* Sc4Pt3Cu intermetallic in R-3m, Vac_{Pt}^{×} defect, 3a site (0, 0, 0), Pt-rich conditions: r2SCAN defect formation energy (no ionic relaxation) 2.48 eV, Δμ_tot 0.0 Bohr magnetons
* barium silver fluoride BaAgF6 in P-1, Vac_{F}^{×} defect, 2i site at (0.23, 0.33, 0.94), F-rich conditions: r2SCAN defect formation energy (no ionic relaxation) 1.97 eV, Δμ_tot 1 Bohr magnetons
* Y3ScCu4 intermetallic in P4/mmm, Vac_{Y}^{×} defect, 2g (0, 0, 0.26), yttrium-rich growth: r2SCAN defect formation energy (no ionic relaxation) 2.75 eV, Δμ_tot 0.0 Bohr magnetons
* ordered ZnSe0.875S0.125 in F-43m, Vac_{Zn}^{×} defect, Wyckoff position 16e at (0.13, 0.13, 0.13), Zn-rich limit: r2SCAN defect formation energy (no ionic relaxation) 3.98 eV, Δμ_tot 0.0 Bohr magnetons
* Cs2SnSe2S in C2/m, Vac_{Se}^{×} defect, 4i site at (0.39, 0, 0.59), Se-rich conditions: r²SCAN+rVV10 defect formation energy (no ionic relaxation) 1.65 eV, Δμ_tot 0.0 Bohr magnetons
* SrIn2 intermetallic in P63/mmc, Vac_{In}^{×} defect, indium chemical potential at its upper limit: r2SCAN defect formation energy (no ionic relaxation) 2.05 eV
* ordered Hf0.875Zr0.125O2 in P1, Vac_{Hf}^{×} defect, 1a site (0.05, 0.55, 0.07), Hf-rich conditions: r2SCAN defect formation energy (no ionic relaxation) 18.75 eV, Δμ_tot 2 Bohr magnetons
* Ge2SeS in Pmc21, neutral Ge vacancy, site 2a at 0 0.11 0, Ge-rich: r²SCAN+rVV10 defect formation energy (no ionic relaxation) 1.85 eV, Δμ_tot 0.0 Bohr magnetons
* ordered CaMg0.5Zn0.5Bi2 in I-4m2, Vac_{Ca}^{×} defect, calcium chemical potential at its upper limit: r²SCAN+rVV10 defect formation energy (no ionic relaxation) 3.01 eV
* tantalum nickel selenide Ta2NiSe7 in C2/m, Vac_{Ni}^{×} defect, nickel chemical potential at its upper limit: r²SCAN+rVV10 defect formation energy (no ionic relaxation) 2.52 eV, Δμ_tot 0.0 Bohr magnetons
* barium iridium silicide BaIr2Si2 in P21/c, Vac_{Si}^{×} defect, Wyckoff position 4e at (0.44, 0.65, 0.69), Si-rich limit: r2SCAN defect formation energy (no ionic relaxation) 4.07 eV, Δμ_tot 0.0 Bohr magnetons
* Ba2NdCu3O6 in P4/mmm, neutral O vacancy, site 4i at 0 0.5 0.13, O-rich: r2SCAN defect formation energy (no ionic relaxation) 3.37 eV, change in net magnetisation with 4f moments omitted 0.0 Bohr magnetons